First-principles data

compound & symmetry & case & method & remark & electronic density of states at the Fermi energy, N(E$_{F}$) [states/(eV atom)] \\
\hline
dinickel silicide (Ni$_{2}$Si) & Pnma, #62 & randomly distributed Ni vacancies, 18% of Ni sites, equivalent to 12.0 per 100 total lattice sites & DFT-PBEsol & - & 0.45 \\
zirconium mononitride (ZrN) & Fm$\bar{3}$m, #225 & unsupported (100) film with a thickness of 0.69 nm, made, 3 monolayers & RPBE on rescaled r2SCAN geometries & - & 0.361 \\
zirconium trialuminide (Al$_{3}$Zr) & I4/mmm, #139 & random substitution of aluminum by zirconium, D0_23 structure, 2.9 defects per 100 lattice sites, i.e. 4% of the Al sublattice & r2SCAN on PBEsol geometries & - & 0.31 \\
elemental silver (Ag) & Fm$\bar{3}$m, #225 & unsupported (110) film with a thickness of 1.16 nm, made, 8 monolayers & DFT (r2SCAN) & - & 0.282 \\
PtAl & P2$_{1}$3, #198 & suspended 1.09 nm diameter [111]-oriented nanowire, wire stoichiometry Al$_{27}$Pt$_{27}$, 54 atoms in the 1D unit cell & PBEsol on rescaled r2SCAN geometries & partly reconstructed from the ideal cut & 0.478 \\
trimolybdenum silicide (Mo$_{3}$Si) & Pm$\bar{3}$n, #223 & unsupported (110) film with a thickness of 0.78 nm, made, 9-layer slab, Si-terminated on both sides & RPBE on rescaled r2SCAN geometries & - & 0.611 \\
Cu & Fm-3m & free-standing 1.45 nm thick (111) film, 7 atomic layers & PBEsol on rescaled r2SCAN geometries & - & 0.324 \\
Al & Fm-3m & free-standing 1.38 nm thick (111) film, 6 atomic layers & PBEsol on rescaled r2SCAN geometries & - & 0.446 \\
Os & P63/mmc & free-standing 1 nm diameter [0001] nanowire, 24 atoms per repeat & DFT (r2SCAN) & magnetic here, unlike the bulk, perhaps spuriously; functionals differ widely on its moments & 0.954 \\
WC & P-6m2 & randomly placed Si atoms on W sites, 11.8 per 100 lattice sites, or 24% of the W sites & DFT-PBEsol & some light atoms bonded to each other & 0.24 \\
ruthenium monosilicide (RuSi) & Pm$\bar{3}$m, #221 & unsupported (100) film with a thickness of 1.9 nm, made, 13-layer slab, Si-terminated on both sides & RPBE on rescaled r2SCAN geometries & - & 0.428 \\
tantalum metal (Ta) & Im$\bar{3}$m, #229 & unsupported (111) film with a thickness of 1.15 nm, made, 12 monolayers & PBEsol + non-self-consistent spin-orbit coupling on rescaled r2SCAN geometries & functionals differ widely on its moments & 1.49 \\